First-principles data

Crystal; Space group; Case; Functional; Remark; Result
V_O near the a-SiO₂/a-InGaZnO₄ interface, model 2; -; distance to interface 1 = 5.2 Å, in a-InGaZnO₄, nearest neighbors 1 × Ga, 1 × In, 2 × Zn; TASK; "one site in one model; shallow levels aren't counted; a nearby site is lower; a lower state of another sort isn't counted; a lower structure may be missing"; "stable charge with the Fermi level at the VBM of amorphous InGaZnO4 2 e; stable charge with the Fermi level at the CBM of amorphous InGaZnO4 0.00 e"
gas-phase reaction SnEtCl3 → SnHCl3 + C2H4; -; -; transition-state theory on ωB97M(2)//PBE0-D3(BJ); not checked against measurements; "log10 of the high-pressure rate constant in s⁻¹ (200 °C) -22.9; log10 of the high-pressure rate constant in s⁻¹ (300 °C) -16.6; log10 of the high-pressure rate constant in s⁻¹ (400 °C) -12.2"
the aqueous equilibrium [In(H2O)6]³⁺ + C5H7NO4²⁻ ⇌ [In(C5H7NO4)(H2O)3]⁺ + 3 H2O; -; ligand, in any protonation state: L-glutamate; ωB97M-V/SMD//B3LYP-D4 with 12 explicit outer waters; "this method missed its lab check; the method's mean absolute error on like measurements is 1.8 log units"; "log10 of the binding constant at 25 °C 13.5; standard Gibbs energy of reaction at 25 °C -77.1 kJ/mol"
Si dangling bond (backed by three N) near the interface of SiO2 on Si3N4 (model 2); -; 2.3 Å from interface 1 on the amorphous Si₃N₄ side; HISS; "one site in one model; shallow levels aren't counted"; "stable charge with the Fermi level at the VBM of amorphous Si3N4 1 e; stable charge with the Fermi level at the CBM of amorphous Si3N4 -1 e"
holes self-trapped as a peroxide in the +2 charge state in amorphous indium zinc oxide (In:Zn atomic ratio 1:2); -; on atoms within a few Å of an O site at the top of the valence band, originally bonded to Zn at 1.89 Å, Zn at 2.00 Å, In at 2.17 Å, In at 2.51 Å; DFT (r2SCAN); "a learned potential made the glass; not checked against measurements, and a related check on crystals missed; one site in one model; includes a lasting rearrangement of the glass; the holes would rather be in the valence band"; "transition level below conduction band (+2/0) 1.20 eV; transition level above valence band (+2/0) -0.28 eV"
amorphous InGaZnO4 of low density (5.24 g/cm³); -; "O atom (bonded to 3 In and 1 Zn; 3.21 Å from the defect) at an O vacancy holding two H (charge +2; as one H on metal and a hydroxyl; the missing O was bonded to 2 In and 1 Ga; nearest metals Ga at 1.8 Å, In at 2.3 Å, In at 2.4 Å, Ga at 3.2 Å and In at 3.4 Å)"; HSE06 on r²SCAN geometries; "such values missed their lab check; a learned potential made the glass; the sign means little, as η is near 1"; quadrupole coupling C_Q of ¹⁷O -2.58 MHz
hafnium silicate; I4₁/amd; yttrium incorporated on the hafnium sublattice (YHf); DD-RSH-CAM; "a lower state may be missing; a further charge may be stable; this method missed its lab check"; lowest stable charge -1 e
surface-bound Mo(NH₃)(PF₃)₂ on (001)-oriented, Mo/N-terminated beta-phase Mo₂N; -; -; rev-vdW-DF2; "this method missed its lab check; some starts fell apart, so it may be short-lived"; formation energy (against Mo(s), HF(g), PH3(g), NH3(g) and H2(g)) -5.48 eV
solid Al(PEt3)Cl3; -; molecular crystal, space group P21/c, 4 formula units per primitive cell, hypothetical packing copied from the Ga analogue; PBE0-D4//rev-vdW-DF2; the same calculation in rev-vdW-DF2 missed its lab check on differences between like compounds; "static sublimation energy (no vibrations) 105.8 kJ/mol; sublimation enthalpy at 298 K (estimated as the static energy minus 2RT) 100.8 kJ/mol; D4 dispersion part of the static sublimation energy 85.6 kJ/mol"
the gas-phase reaction CH3CH2OH + Si(CH3)(OSiH3)3 → CH4 + Si(OSiH3)3(OCH2CH3); -; "second reactant: a molecular model of a methyl; surface modeled: a low-k organosilicate"; PW6B95-D3(BJ)//ωB97X-D3(BJ); not checked against measurements; reaction enthalpy at 298 K -112.3 kJ/mol
the reaction SiCl2CH3* → CH3* + SiCl2* on Cu(111); -; -; harmonic transition-state theory on RPBE//rev-vdW-DF2; -; "log10 of the forward rate constant in s⁻¹ (200 °C) -1.6; log10 of the forward rate constant in s⁻¹ (300 °C) 0.8; log10 of the forward rate constant in s⁻¹ (400 °C) 2.6; log10 of the backward rate constant in s⁻¹ (300 °C, per site at unit coverages) 8.9"
O at an interstitial site in amorphous In-Ga-Zn oxide (In:Ga:Zn = 2:3:1 at. ratio); -; at a site where it rests at charge 0 as a peroxide ion, with O bonded to Ga at 2.06 Å, Ga at 2.24 Å, In at 2.28 Å, and O bonded to In at 2.19 Å, In at 2.45 Å; hybrid DFT (HSE06); "a learned potential made the glass; not checked against measurements, and a related check on crystals missed; the RPA puts such levels lower in energy; one site in one model"; transition level below conduction band (0/-2) 0.67 eV